DFT results

r²SCAN predicts that CuGa₄PdSc₂ in Amm2, orthorhombic has a quadrupole coupling size (Cu) of 10.0 MHz and a highest NQR line (Cu) of 5.02 MHz. r²SCAN gives Au₃Ga₂In₂ in C2/m, monoclinic a quadrupole coupling size (Ga) of 29.5 MHz and a highest NQR line (Ga) of 14.9 MHz. r²SCAN predicts that Ga₈RuZr₂ in P4/mmm, tetragonal has a quadrupole coupling size (Ru) of 20.5 MHz and a highest NQR line (Ru) of 6.16 MHz. r²SCAN gives BaF₆Sr₂ in I4/mmm, tetragonal a quadrupole coupling size (Sr) of 9.67 MHz and a highest NQR line (Sr) of 1.61 MHz.